Task: estimate the r²SCAN result for an In atom (bonded to 5 O; 3.79 Å from the defect) at an O vacancy (charge +2; the missing O was bonded to 2 In, 1 Ga and 1 Zn; nearest metals In at 2.3 Å, In at 2.3 Å, Zn at 2.5 Å, Ga at 2.9 Å and Ga at 3.2 Å) in amorphous InGaZnO4 (a-InGaZnO4) (remark: not checked against measurements; a learned potential made the glass; without the cell's charged background, about 0.2 eV higher per unit of positive charge; with the core hole its sign may differ).
Answer: initial-state contribution to the In 1s binding energy shift from the average over In atoms in the defect-free film 0.05 eV and defect-induced initial-state shift in the In 1s binding energy of the same atom 0.12 eV